## amorphous carbon hydrogenated to 36 at.% H (model composition C<sub>96</sub>H<sub>54</sub>), one Xe atom
r²SCAN+rVV10 results
remark: not checked against measurements; the glass is a bond-switching model; in some cells the gas is partly an ion, which semilocal DFT favours
median E<sub>a</sub> for permeation (highest transition state on the easiest route through the glass vs. the free gas, n = 5 cells): 4.22 eV
ZPE-corrected permeation barrier (highest point on the lowest-barrier path through the glass, relative to the free gas, median of 5 cells): 4.24 eV
median diffusion barrier over 5 cells (highest point on the lowest-barrier path through the glass, relative to the lowest-energy site): 4.01 eV
ZPE-corrected diffusion barrier (highest point on the lowest-barrier path through the glass, relative to the most stable site, median of 5 cells): 4.01 eV